* Cu₂Ni₅Sb (I4/mmm): Ziman's formula (on r2SCAN's electron-phonon coupling, with PBEsol's spin-orbit correction) temperature coefficient of the phonon-limited resistivity at room temperature 0.367 % per K
* BaGePt (P2₁3): Ziman's formula (on r2SCAN's electron-phonon coupling, with PBEsol's spin-orbit correction) temperature coefficient of the phonon-limited resistivity at room temperature 0.351 % per K
* AlW (P4/nmm): Ziman's formula (on r2SCAN's electron-phonon coupling, with PBEsol's spin-orbit correction) temperature coefficient of the phonon-limited resistivity at room temperature 0.382 % per K
* Y4SnN3 (P63/mmc): Ziman's formula (on r2SCAN's electron-phonon coupling, with PBEsol's spin-orbit correction) temperature coefficient of the phonon-limited resistivity at room temperature 0.370 % per K